Computed values

| Formula | Space group | System | Theory | Result |
|---|---|---|---|---|
| Ba5As3 | P63/mcm | - | PBEsol | density of states within about 0.4 eV of the Fermi energy 0.436 states/eV per atom |
| Hf4Fe4Co2Rh2AlIn3 | Fmm2 | - | PBEsol | density of states within about 0.4 eV of the Fermi energy 0.520 states/eV per atom |
| Y3Ag2Al7 | R-3m | - | PBEsol | density of states within about 0.4 eV of the Fermi energy 0.374 states/eV per atom |
| Fe13Ge3 | Pm-3m | uniaxial strain ∥ [111]: +3%, transverse dimensions constant | r²SCAN | density of states within about 0.4 eV of the Fermi energy 0.658 states/eV per atom; near-EF spin polarization -43.71 %; highest spin moment of any atom 2.796 μB |